Computed values

Formula; Space group; Case; Functional; Remark; Result
Sc2ZnN; Cmcm; (110) surface, 9.3 Å film; HSE12s; -; mean density of states in a window of roughly ±0.2 eV centred on EF 0.569 states/eV per atom
Ca6Ag16N; Im-3m; neutral silver vacancy (12-fold site), 46-atom cell; DFT-HSE06; -; mean density of states in a window of roughly ±0.4 eV centred on EF 0.318 states/eV per atom
ordered Sr0.5Ca0.5O2(0 1 0) surface; C2/m; 9.5 Å film; DFT-HSE06; -; E_vac − E_VBM 4.6 eV
zircon lutetium orthovanadate; -; -; DFT-PBEsol; -; median optical transition energy E_med 6.737 eV
ZrSeTe; Cm; sheet, 1 layer; HSEsol; -; computed E_gap 0.3 eV
Sn2HgS3; I4/mmm; -; r2SCAN-L; doubtful: it includes the strain energy of another functional's geometry; enthalpy of formation -0.3 eV atom⁻¹
Zr6PtGe2; P31m; neutral zirconium vacancy (4-fold site), 27-atom cell; DFT-r2SCAN; -; "average nearest-neighbor outward relaxation at the defect site -0.101 Å; greatest distance moved by any host atom 0.300 Å"
CaB2NbO6; R-3; neutral boron vacancy, 40-atom cell, from the pure elements; DFT-r2SCAN; -; E_form -0.8 eV